{"formula": "zircon-type CrHoO4", "xc": "HSE", "remark": "4f moments left out", "largest atomic magnetic moment [μB]": 0.77, "magnetization [T]": 0.00, "energy change from FM to the most stable non-FM ordering [meV per magnetic atom]": -3}
{"formula": "tetragonal Pd12Mn3Hf", "sg": "P4/mmm", "xc": "r²SCAN", "remark": "the magnetic order is undecided", "largest atomic magnetic moment [μB]": 4.21, "magnetization [T]": 0.00, "absolute value of the spin polarization at E_F [%]": 0.00, "energy change from FM to the most stable non-FM ordering [meV per magnetic atom]": -3}
{"formula": "tetragonal CoLaGe", "sg": "P4/nmm", "xc": "r²SCAN", "largest atomic magnetic moment [μB]": 1.48, "magnetization [T]": 0.00, "absolute value of the spin polarization at E_F [%]": 0.00}
{"formula": "ZrNbFe4", "sg": "F-43m", "xc": "r²SCAN", "largest atomic magnetic moment [μB]": 2.50, "magnetization [T]": 1.03, "absolute value of the spin polarization at E_F [%]": 24, "energy change from FM to the most stable non-FM ordering [meV per magnetic atom]": 68}
{"formula": "rhombohedral GdLiS2", "sg": "R-3m", "xc": "r²SCAN", "largest atomic magnetic moment [μB]": 6.96, "magnetization [T]": 0.00, "energy change from FM to the most stable non-FM ordering [meV per magnetic atom]": -2}
{"formula": "orthorhombic SnFe6Mn", "sg": "Cmmm", "xc": "r²SCAN", "largest atomic magnetic moment [μB]": 3.54, "magnetization [T]": 2.17, "absolute value of the spin polarization at E_F [%]": 46, "energy change from FM to the most stable non-FM ordering [meV per magnetic atom]": 5}
{"formula": "rhombohedral Nd2N", "sg": "R-3m", "xc": "rev-vdW-DF2", "remark": "4f moments left out; the magnetic order is undecided", "largest atomic magnetic moment [μB]": 0.07, "magnetization [T]": 0.11, "absolute value of the spin polarization at E_F [%]": 16}
{"formula": "CrGeO4", "sg": "I41md", "xc": "r²SCAN+U", "largest atomic magnetic moment [μB]": 1.84, "magnetization [T]": 0.41, "absolute value of the spin polarization at E_F [%]": 100, "energy change from FM to the most stable non-FM ordering [meV per magnetic atom]": 30}
{"formula": "Tb2Fe5Co12", "sg": "R-3m", "xc": "r²SCAN", "remark": "4f moments left out", "largest atomic magnetic moment [μB]": 2.88, "magnetization [T]": 1.56, "absolute value of the spin polarization at E_F [%]": 63, "energy change from FM to the most stable non-FM ordering [meV per magnetic atom]": 121}
{"formula": "monoclinic MoScO4", "sg": "P2/c", "xc": "r²SCAN", "largest atomic magnetic moment [μB]": 0.43, "magnetization [T]": 0.00, "energy change from FM to the most stable non-FM ordering [meV per magnetic atom]": -5.5}
{"formula": "rhombohedral Al3Fe8", "sg": "R-3m", "xc": "r²SCAN", "largest atomic magnetic moment [μB]": 2.65, "magnetization [T]": 1.70, "absolute value of the spin polarization at E_F [%]": 52, "energy change from FM to the most stable non-FM ordering [meV per magnetic atom]": 39}
{"formula": "hexagonal Co2Ge", "sg": "P63/mmc", "xc": "r²SCAN", "largest atomic magnetic moment [μB]": 1.57, "magnetization [T]": 0.00, "absolute value of the spin polarization at E_F [%]": 0.00, "energy change from FM to the most stable non-FM ordering [meV per magnetic atom]": -34}
{"formula": "tetragonal Mn2Nd2BaO7", "sg": "I4/mmm", "xc": "r²SCAN", "remark": "4f moments left out; the magnetic order is undecided", "largest atomic magnetic moment [μB]": 3.37, "magnetization [T]": 0.60, "absolute value of the spin polarization at E_F [%]": 100, "energy change from FM to the most stable non-FM ordering [meV per magnetic atom]": 0.0}
{"formula": "triclinic V4ZnCu3O14", "sg": "P1", "xc": "r²SCAN+U", "largest atomic magnetic moment [μB]": 0.67, "magnetization [T]": 0.04, "energy change from FM to the most stable non-FM ordering [meV per magnetic atom]": -10}
{"formula": "orthorhombic Ni4MgO6", "sg": "Cmcm", "xc": "r²SCAN", "largest atomic magnetic moment [μB]": 1.59, "magnetization [T]": 0.00, "absolute value of the spin polarization at E_F [%]": 0.00, "energy change from FM to the most stable non-FM ordering [meV per magnetic atom]": -42}
{"formula": "monoclinic Ti5Ni3Li4O16", "sg": "P21", "xc": "r²SCAN+U", "remark": "the magnetic order is undecided", "largest atomic magnetic moment [μB]": 1.67, "magnetization [T]": 0.16, "energy change from FM to the most stable non-FM ordering [meV per magnetic atom]": 0.0}